Simulation summary

r2SCAN meta-GGA run on orthorhombic NbSn2 in Fddd finished: maximum phonon frequency = 239 cm⁻¹, mean vibrational frequency = 130 cm⁻¹, Debye temperature from the mean phonon frequency = 249 K, width of the largest phonon bandgap = 0 cm⁻¹, E_ZPE = 24.2 meV atom⁻¹, c_v at 298 K = 0.218 J g⁻¹ K⁻¹
HSE06+SOC run on orthorhombic BaGe6N8 in Imm2, p-type transport finished: thermoelectric power (TEP) at 900 K with doping of 1e+18 per cubic centimetre = 788 μV K⁻¹, thermoelectric power (TEP) at 900 K with doping of 1e+19 per cubic centimetre = 590 μV K⁻¹, thermoelectric power (TEP) at 900 K with doping of 1e+20 per cubic centimetre = 392 μV K⁻¹, thermoelectric power (TEP) at 900 K with doping of 1e+21 per cubic centimetre = 196 μV K⁻¹
r²SCAN+rVV10 and r²SCAN run on sulvanite-type Cu3NbTe4 (remark: signs depend on the cell's orientation) finished: piezoelectric stress constant (e14) = -0.10 C m⁻²
r2SCAN meta-GGA run on orthorhombic Cu2SiS3 in Imm2 finished: maximum thickness-shear electromechanical coupling coefficient k² = 0.6 %, maximum e_31,f of a clamped film = 0.24 C m⁻², energy-harvesting figure of merit FOM_max = 0.7 GPa